Computed values

ωB97X-D3(BJ) predicts that gaseous SnH(NH2)2 (name: diamidohydridotin) has a lowest Hirshfeld spin population on one amido ligand of 0.12 and a highest Hirshfeld spin population on one amido ligand of 0.17.
ωB97X-D3(BJ) predicts that gaseous VO(NH2)3⁻ (doublet, anion of: triamidooxovanadium) has a lowest Hirshfeld spin population on one amido ligand of 0.01 and a highest Hirshfeld spin population on one amido ligand of 0.03.
ωB97X-D3(BJ) predicts that gaseous InCl(NH2)2⁺ (doublet, cation of: diamidochloroindium) has a lowest Hirshfeld spin population on one amido ligand of 0.01 and a highest Hirshfeld spin population on one amido ligand of 0.96.